DFT results

At the RPBE on r2SCAN geometries level, the coherent twin boundary on (112) in V (Im-3m) (after sliding sideways from the ideal structure) (remark: not checked against measurements) shows a fault energy per unit area of 223 mJ/m².
According to r2SCAN ΔSCF on r2SCAN+rVV10 geometries, an O atom (in a molecule with no bond to the surface; bonded to C and Si; one of 4 alike) of intact adsorbed Si(OEt)4 on am-SiO2 with a surface concentration of 4.1 Si-CH3 moieties per nm² (coverage 0.69 per nm²) (remark: its lab check passed, but had no case like this; one small patch, and a learned potential made the glass) has a BE(O 1s) relative to E_vac of the surface prior to adsorption (single-line experimental calibration) of 536.76 eV, a binding energy offset of the oxygen 1s photoemission peak from the substrate's own peak of -0.58 eV, an initial-state contribution to the O 1s core-level shift relative to the substrate peak of -0.59 eV and an O 1s XPS shift due to final-state effects, measured from the substrate's own peak of 0.01 eV.
At the ωB97X-D3(BJ) level, gaseous GaH2(NHMe)⁻ (doublet, anion of: dihydrido(methylamido)gallium) (remark: the ion is at best metastable) shows a zero-point energy of 1.768 eV.
At the r2SCAN + transition-state theory with a kT/h prefactor level, a two-Si-backed N dangling-bond trap near the Si2N2O-on-Si(001) interface (0.9 Å into the amorphous Si2N2O from interface 1, total charge +1, reaction: among the atoms of N-H + H on an anion, a step that breaks Si-H, Si-Si, Si-H and N-H and forms Si-Si, Si-N and H-H) (remark: one path at one site in one model; a more direct path may be much lower; an end point may not be fully relaxed; more than one step, with one saddle converged; not checked against measurements) shows a log10 of the reverse-reaction rate per second with zero-point vibrational energy correction, 125 °C of 2.6 and a log10 of the reverse-reaction rate per second with zero-point vibrational energy correction, 400 °C of 7.1.
According to HSE06 on r2SCAN geometries, a Ga atom (bonded to 4 O; 3.77 Å from the defect) at an O vacancy (charge 0; the missing O was bonded to 4 Ga; nearest metals Ga at 1.4 Å, Ga at 2.0 Å, Ga at 2.1 Å, Ga at 2.2 Å and Ga at 3.4 Å) in a-Ga2O3 (remark: such values missed their lab check; a learned potential made the glass) has a ⁷¹Ga C_Q of 19.7 MHz.
At the PW6B95-D3(BJ)//ωB97X-D3(BJ) level, the gas-phase adduct of In(CH3)3 with CH3OH preceding protonolysis to In(CH3O)(CH3)2 and CH4 (singlet) (remark: not checked against measurements) shows a H_rel (298 K, separated reactants as zero) of -39.4 kJ mol⁻¹.
At the HSE level, P on O's site in HfZrO4 (P-1) (an ordered alloy, on the 2i site with 1 Hf + 2 Zr + 1 O neighbours at a mean 2.20 Å, with the pure elements as reservoirs) (remark: not checked against measurements) shows a formation energy with the Fermi level at midgap of 6.68 eV, an energetically most favorable charge state, Fermi level halfway between VBM and CBM of 3 e, a formation energy (charge +3, Fermi level at VBM) of -1.49 eV, a formation energy (charge +1, Fermi level at VBM) of 4.50 eV and a formation energy (charge -1, Fermi level at VBM) of 11.50 eV.
According to optB88-vdW//rev-vdW-DF2, NH3/Pt(111) (remark: the same calculation in rev-vdW-DF2 missed its lab check on binding energies) has an adsorption Gibbs free energy ΔG_ads(T, p) at T = 200 °C and p = 10 Pa, harmonic approximation of -0.02 eV, an adsorption Gibbs free energy ΔG_ads(T, p) at T = 300 °C and p = 10 Pa, harmonic approximation of 0.20 eV and an adsorption Gibbs free energy ΔG_ads(T, p) at T = 400 °C and p = 10 Pa, harmonic approximation of 0.41 eV.
At the r2SCAN+rVV10 level, the etch step (*Si)SiBr3 + HF(g) + H2O(g) → *SiH + H2O(g) + SiBr3F(g) (HF breaking the last Si-Si back bond, with H2O as the proton's relay) on Si(111) with one H on each top Si atom (1.15 nm² cell) shows a r(Si–H) for the newly formed bond, product of 1.50 Å.
At the r2SCAN+rVV10 level, the reaction Si-C + NH3 → Si-NH2 + H-C of one molecule with one Si-C bond in amorphous silicon oxycarbide with 9% C and no H (modelled as Si42C10O64) (at one 2.05 Å bond picked for a low transition state, with the attacked Si bonded to 2 O and 2 C, and the leaving C to 4 Si at angles of 100°, 101° and 113° to the bond, at the transition state) (remark: the glass is a bond-switching model) shows an imaginary frequency ωi of the unstable mode in an otherwise rigid glass of 911 cm^-1, a leaving-group distance d(Si–C_lg) at the attacked Si of 3.28 Å, a distance of the molecule's nitrogen atom from the attacked silicon atom of 1.78 Å, a N(molecule)–H(transferred) distance of 1.24 Å and an interatomic distance between the departing C and the migrating H of 1.48 Å.
At the r2SCAN+rVV10 level, the etch step *NbBr4 + *Br → NbBr5(g) (the Nb is an adatom, and takes Br from the terrace) on Nb(110) with 3.3×10¹⁴ Br/cm² on its terrace (1.23 nm² cell) shows a zero-point energy correction to the reaction energy, products separated of -0.03 eV.
At the ωB97M-V//ωB97X-D3(BJ) level, gas-phase elimination of an atomic chlorine anion from CrO2Cl2⁻ to leave CrO2Cl (remark: not checked against measurements; unsure, as CCSD(T) disagrees; the double hybrid and the other functionals disagree) shows a dissociation energy (T = 0 K) of 3.36 eV.
At the ωB97M(2) with measured sublimation enthalpies and rev-vdW-DF2's formation energy of the solid level, the reaction Ni(CH2CHCH2)Cp(g) + 6 SiH2Cl2(g) → NiSi2(s) + CpH(g) + 4 SiHCl3(g) + CH3CHCH2(g) + 3 H2(g) (remark: the same calculation in ωB97M-V missed its lab check) shows a ΔrH(298 K) of -1.15 eV.
At the r2SCAN+rVV10 level, the reaction Ru(tmm)(CO)3 → Ru(tmm)(CO)2* + CO* (Ru(tmm)(CO)3 = tricarbonyl(trimethylenemethane)ruthenium) at a full inhibitor layer of aniline (bound by aniline → C6H6N* + H*; 4.5 per nm²), less one molecule per cell, on bare C54-TiSi2(001) slab (1.57 nm² cell) (remark: not checked against measurements; a spectator ligand has slipped on or left its metal; from a constrained structure, not a true saddle; other bonds change too; the inhibitors move aside, over an unknown barrier; the slab has a lower form; the top may be a constrained point on the way into the layer) shows a ΔETS (vs. separated reactants) of 0.58 eV, an Ea from the adsorbed state of 1.21 eV and a transition-state energy difference between the inhibited and uninhibited surfaces (inhibited − uninhibited, each at its best site) of 2.97 eV.
According to optB88-vdW//rev-vdW-DF2, the reaction Ir(cyclo[CCH2CH2CHCHCH2CH2CH])* → Ir* + cyclo[CCH2CH2CHCHCH2CH2CH]* on Si-terminated IrSi(011) (axes b < a < c) (remark: this method puts whole depositions too far uphill) has a ΔEr (each adsorbed species calculated separately) of 1.48 eV.
According to LAK ΔSCF on r2SCAN geometries, an O atom (neighbours Ga at 1.89 Å (which has 4 O), Ga at 2.02 Å (5 O), In at 2.14 Å (5 O), In at 2.57 Å (5 O), In at 2.60 Å (6 O); 2.68 Å from the defect) at an O vacancy holding one H (charge -1; as H on metal; the missing O was bonded to 4 In; nearest metals In at 2.0 Å, In at 2.1 Å, In at 2.2 Å, In at 2.8 Å and Ga at 3.3 Å) in amorphous In-Ga oxide (In:Ga = 1:2) (remark: not checked against measurements; a learned potential made the glass; metals trap two of the electrons, and in HSE06 such forms are almost never as stable as charge +1; without the cell's charged background, about 0.2 eV higher per unit of positive charge) has an O 1s core-level shift (CLS) from the mean O binding energy in the pristine film of -0.33 eV.
At the PBEsol on r2SCAN geometries level, Mo dissolved in HfN (Fm-3m) (rich limits set by the pure elements or spontaneous vacancies, ignoring other compounds) (remark: the same calculation in r2SCAN missed its lab check) shows a Q (V_Hf mechanism, equilibrium, Hf-rich, from the most stable site) of 6.30 eV and an equilibrium activation energy for diffusion by the Hf vacancy mechanism, relative to its most stable site (N-rich limit) of 4.40 eV.
At the HSE06 + Boltzmann transport with a constant mean free path level, Pd15P2 (R-3) (r2SCAN structure) (remark: the same calculation in r2SCAN missed its lab check; the mean Hall coefficient's sign depends on the scattering that is assumed) shows a 295 K ordinary Hall coeff. (low field, B along a, − for electrons, + for holes) of 1.15 ×10⁻¹⁰ m³/C, an ordinary part of the weak-field Hall coefficient at 295 K for H//c (RH < 0 if electron-like) of -0.374 ×10⁻¹⁰ m³/C and an orientation-averaged normal Hall coefficient at 295 K (low field, negative for n-type conduction) of 0.639 ×10⁻¹⁰ m³/C.
At the LAK + Boltzmann transport with a constant mean free path level, BaPtCd2 (Cmcm) (r2SCAN structure, axes a < c < b) (remark: the same calculation in r2SCAN missed its lab check; a component's sign depends on the scattering that is assumed; so anisotropic that a polycrystal's value can lie far from the mean) shows a 295 K ordinary Hall coeff. (low field, B along a, − for electrons, + for holes) of 5.73 ×10⁻¹⁰ m³/C, a low-field Hall coefficient R0 for H ∥ b at T = 295 K of 0.166 ×10⁻¹⁰ m³/C, an ordinary part of the weak-field Hall coefficient at 295 K for H//c (RH < 0 if electron-like) of -1.43 ×10⁻¹⁰ m³/C and an orientation-averaged normal Hall coefficient at 295 K (low field, negative for n-type conduction) of 1.49 ×10⁻¹⁰ m³/C.
At the ωB97X-D3(BJ) level, gaseous W(O)H2 (name: dihydridooxotungsten) shows a harmonic vibrational frequency of mode 1 of 6 (ascending order) of 302 cm^-1, a harmonic vibrational frequency of mode 2 of 6 (ascending order) of 525 cm^-1, a harmonic vibrational frequency of mode 3 of 6 (ascending order) of 774 cm^-1, a harmonic vibrational frequency of mode 4 of 6 (ascending order) of 1094 cm^-1, a harmonic vibrational frequency of mode 5 of 6 (ascending order) of 1891 cm^-1 and a harmonic vibrational frequency of mode 6 of 6 (ascending order) of 1926 cm^-1.
At the r2SCAN ΔSCF on r2SCAN+rVV10 geometries level, an N atom (in C4H11HfN2; bonded to 2 C and Hf, and to Hf of the surface; N-C 1.46 to 1.48 Å, N-Hf 2.15 Å, N-surface Hf 2.27 Å) of the adsorbed product of the step O-Hf(NMe2)3* → O-Hf(NMe2)(NMeCH2)* + HNMe2 (earlier: Hf(NMe2)4 binds at O-H and loses NMe2 as HNMe2) on hydroxylated monoclinic HfO2(-111), with 2.3 terminal OH and 2.3 bridging OH per nm² (coverage 0.76 per nm²) (remark: its lab check passed, but had no case like this; the product may have lower forms) shows a BE(N 1s) relative to E_vac of the surface prior to adsorption (single-line experimental calibration) of 402.84 eV.
At the r²SCAN level, Hf3Cu4Si2 (P-62m) shows a length of lattice vector a of 6.263 Å and a cell parameter along the c axis of 3.959 Å.
At the r²SCAN level, Sb on C's site in 4H-SiC (P63mc) (4H polytype, hexagonal (h) C site, neutral, 1 unpaired electron) shows a minimum principal value of the onsite force-constant tensor Φii of the antimony atom of 26.8 eV/Å², an on-site IFC of Sb (intermediate axis) of 27.6 eV/Å² and a largest eigenvalue of the on-site force-constant matrix of Sb of 28.0 eV/Å².
According to r²SCAN, an O atom (bonded to 2 In and 1 Ga; 3.56 Å from the defect) at an O vacancy holding one H (charge +1; as H on metal; the missing O was bonded to 2 In and 1 Ga; nearest metals In at 2.0 Å, In at 2.2 Å, Ga at 2.9 Å, In at 3.3 Å and In at 3.9 Å) in a-In–Ga–Zn–O with cation ratio In:Ga:Zn = 4:1:1 (remark: not checked against measurements; a learned potential made the glass; includes a lasting rearrangement of the glass; without the cell's charged background, about 0.2 eV higher per unit of positive charge; with the core hole its sign may differ) has an O 1s binding energy shift in the initial-state approximation, relative to the O mean in the pristine film of -0.30 eV and an initial-state chemical shift of the O 1s XPS binding energy from the same atom's defect-free value of 0.03 eV.